Calculated properties

Rh8Au [#139] (-1% isotropic strain within the (001) plane) was studied in DFT (PBEsol), where its density of states within about 0.2 eV of the Fermi energy equals 1.552 states/eV per atom, its energy relative to the unstrained structure equals 3.621 meV/atom and its average in-plane stress (tensile positive) equals -4.319 GPa.
Within DFT (PBEsol), PdSb [#63] is found to have a density of states within about 0.4 eV of the Fermi energy of 0.458 states/eV per atom.
Within DFT (PBEsol), Cd2SeO [P-4m2] is found to have a cell volume per atom of 21 A^3/atom.
Within HSE06 hybrid DFT, L12 CrPd3 [#221] (+1.6% isotropic strain within the (001) plane) is found to have a theoretical energy gap of 0.0 eV.
RhPtNiGa [F-43m] (+0.75% biaxial strain in the (110) plane) was studied in DFT-LDA, where its magnetization M equals 0.2 μB/atom.
CsUAuS3 [#63] was studied in PET-OMat-S (machine-learned potential), where its cell volume per atom equals 28 A^3/atom.
Within DFT (PBEsol), Ba2Ir4In3Ga [P-4m2] is found to have a ΔE_f of -0.2 eV/atom.
YBa2Ag3O6 [P4/mmm] (at 4 GPa) was studied in r2SCAN meta-GGA, where its relative volume change equals -3.994 %.
ScPtAg2 [#123] was studied in r2SCAN meta-GGA, where its theoretical energy gap equals 0.0 eV.
Within PBE0, CaSbO3 [#148] (+3% shear, axes [11-20] and [0001]) is found to have an energy at which optical absorption first reaches 10 per micrometre of 3.833 eV, a R at 589 nm of 13.82 %, a real refractive index (589 nm) of 2.183, an optical constant k at λ = 589 nm of 0.000, a real refractive index (193 nm) of 2.423 and an optical constant k at λ = 193 nm of 0.627.
In4Al3As4Bi3 [#160] was studied in r2SCAN meta-GGA, where its ΔE_f equals -0.2 eV/atom.
Within DFT-LDA, Ga3As2Se [P-3m1] is found to have a density of states within about 0.2 eV of the Fermi energy of 0.388 states/eV per atom.